Formula	Space group	Case	Method	Remark	Isotropic ¹¹⁵In hyperfine coupling a [MHz]	Axial ¹¹⁵In hyperfine coupling b (A∥ = a + 2b) [MHz]
bixbyite In2O3	Ia-3	Hf on In's site next to a vacancy of In, charge -1, spin 1/2, on the In site with 6 O at a mean 2.18 Å and the In site with 6 O at a mean 2.19 Å, about C1 symmetry, nucleus: In with 6 O at 2.14 to 2.20 Å, 4.5 Å from the atom with the most spin	PBEsol on HSE06 geometries	this charge is never the stable one; the isotropic part lacks core polarization	-38.7	1.83